Calculated properties

[transition-state theory on rev-vdW-DF2//r²SCAN+rVV10] methylated a-SiO2 (SiOCH model) with 2.8 Si-CH3 and 1.4 OH per nm², bis(cyclopentadienyl)ruthenium adsorbed on a full inhibitor layer of acetic acid (bound by AcOH + OH* → C2H3O2* + H2O; 0.7 per nm²), 1.45 nm² cell, gas at 10 Pa (remark: not checked against measurements; one patch of a glass that a learned potential made; the slab may have a lower form; with estimated vibrations): log10 of the equilibrium fractional coverage by the intact molecule, ignoring reactions (250 °C) = -8.3